Simulation summary

- PbGe₂Si₂ (R3m): r2SCAN meta-GGA ρ 5.461 g/cm^3, average distance from each atom to its closest neighbor 2.456 angstrom, a-axis length 4.122 angstrom, unit-cell parameter c 50.68 angstrom, mean Pb-site bond distance (CN = 4) 2.618 angstrom
- SrGe₂Br₅Cl (Cm): r2SCAN+rVV10 ρ 3.958 g/cm^3, average distance from each atom to its closest neighbor 2.797 angstrom, a-axis length 17.06 angstrom, lattice constant b 4.150 angstrom, unit-cell parameter c 7.996 angstrom, β angle of the conventional unit cell 98.20 deg
- germanium ditelluride (GeTe₂) (Fdd2): r2SCAN meta-GGA ρ 4.747 g/cm^3, average distance from each atom to its closest neighbor 2.595 angstrom, a-axis length 13.57 angstrom, lattice constant b 25.95 angstrom, mean Te-site bond distance (CN = 2) 2.601 angstrom
- monoclinic ruthenium tetraphosphide: DFT (PBEsol) ρ 4.922 g/cm^3, average distance from each atom to its closest neighbor 2.212 angstrom, a-axis length 4.663 angstrom, lattice constant b 4.658 angstrom, unit-cell parameter c 7.084 angstrom, β angle of the conventional unit cell 99.43 deg [experimental value: density = 4.86 g/cm³ (r (CdP4 type), 298 K, X-ray density)]
- beryllium telluride (BeTe) (P4/nmm): r2SCAN+D3(BJ) ρ 4.792 g/cm^3, average distance from each atom to its closest neighbor 2.476 angstrom, a-axis length 3.901 angstrom, unit-cell parameter c 6.222 angstrom, mean Te-site bond distance (CN = 4) 2.476 angstrom [experimental value: BeTe (zincblende, F-43m): density = 5.09 g/cm³ (calculated (X-ray) density)]
- Ru₃Zn (I4/mmm): r2SCAN meta-GGA ρ 11.34 g/cm^3, average distance from each atom to its closest neighbor 2.602 angstrom, a-axis length 3.680 angstrom, unit-cell parameter c 7.968 angstrom, mean Ru-site bond distance (CN = 12) 2.675 angstrom
- tetradymite (Te2Bi2S) (R-3m): HSE06+D3 ρ 7.450 g/cm^3, average distance from each atom to its closest neighbor 3.005 angstrom, a-axis length 4.239 angstrom, unit-cell parameter c 30.30 angstrom, mean Bi-site bond distance (CN = 6) 3.006 angstrom [experimental value: density = 7.5 g/cm³ (tetradymite, natural mineral), a = 4.238, c = 29.589 Å (tetradymite)]
- Al₃PAs₂ (Pmm2): r2SCAN meta-GGA ρ 3.282 g/cm^3, average distance from each atom to its closest neighbor 2.412 angstrom, a-axis length 3.967 angstrom, lattice constant b 11.91 angstrom, unit-cell parameter c 5.606 angstrom, mean Al-site bond distance (CN = 4) 2.430 angstrom